Calculated properties

DFT-LDA run on 2H beta-GaSe, Pd dopant on a Ga site, 1 out of 16 (remark: doubtful: it includes the strain energy of another functional's geometry) finished: substitution energy = 1.68 eV
HISS+SOC run on CaPtAuAl2 (P4/nmm, #129) finished: computed band gap = 0.00 eV
r²SCAN run on RuO3(11-20) slab (P6_322, #182), slab thickness = 11.8 Å finished: density of states within about 0.2 eV of the Fermi level = 0.451 states/eV per atom
r²SCAN run on CrP2(100) slab (C2/m, #12), slab thickness = 10.6 Å finished: density of states within about 0.2 eV of the Fermi level = 0.397 states/eV per atom
HSE run on NaYTl2Cl6 (R-3) finished: computed smallest direct gap = 5.318 eV, hole mass (harmonic mean over directions) = 5.383 m_e
r²SCAN run on V2AlN (R-3m, #166), neutral vacancy on the Al sublattice, pure-element reservoirs, 28-atom supercell finished: formation energy = 2.42 eV
rigid-ion Morse (force field) run on ZrGe3O8 (P2) finished: volume = 10.1 Å³/atom
PBEsol+D3 run on In4S3Se3 (Pm) finished: hole mass (harmonic mean over directions) = 0.613 m_e
GGA-PBEsol run on Fe5Ni3 (Cmmm, #65) finished: lattice constant a = 6.948 Å, lattice constant b = 7.151 Å, lattice constant c = 3.493 Å
DFT-LDA run on PuNi5 (P6/mmm, #191), Co dopant on a Ni site (6-fold site), 1 out of 30 (remark: doubtful) finished: substitution energy = 0.09 eV
GGA-PBEsol run on Cd4Se3Te(11-20) slab (R3m, #160), slab thickness = 6.6 Å finished: ionization potential = 5.51 eV
HSE run on NbW3CN3 (P-6m2, #187), Ta dopant on a W site, 1 out of 9 finished: density of states within about 0.4 eV of the Fermi level = 0.266 states/eV per atom
vdW-DF-C09 run on Cr3N2(0001) slab (R-3c, #167), slab thickness = 9.4 Å finished: density of states within about 0.2 eV of the Fermi level = 0.855 states/eV per atom
GGA-PBEsol run on ScCr2AlS6 (R3, #146), neutral Al-on-Cr antisite defect (site 2 of 2), simulation box of 30 atoms finished: computed widest gap near the Fermi level = 0.783 eV, computed gap between filled and empty levels = 0.783 eV
HSE run on Sc5Co2Te (Fmmm), Ta substituting for Sc (4-fold site), 1 in 20 finished: substitution energy = 0.08 eV
GGA-PBEsol run on KSnF3 (R-3, #148) finished: elastic constant C13 = 7.25 GPa, elastic constant C33 = 27.75 GPa, elastic constant C44 = 8.57 GPa, Poisson's ratio (Hill average) = 0.309, longitudinal speed of sound in a polycrystal = 2.756 km/s, transverse speed of sound in a polycrystal = 1.450 km/s